First-principles data

Within ωB97M-V//r²SCAN+rVV10, Ni(acac)2 adsorbed on α-cristobalite SiO2(101) with 4.9 single silanols per nm² (adsorbed as the whole molecule, 0.61 per square nanometre) (remark: the same calculation in r2SCAN+rVV10 missed its lab check) is found to have an adsorption energy (negative if bound) of -1.48 eV.
Within ωB97M-V//r²SCAN+rVV10, atomic H adsorbed on AlN(0001), with three F for every four top Al atoms (adsorbate density 1.00 nm^-2) (remark: not checked against measurements; the slab has an unscreened polarization field; a bond of the surface opens) is found to have an adsorption energy (negative if bound) of -0.53 eV and an adsorption energy (against half a free H2 molecule) of 1.82 eV.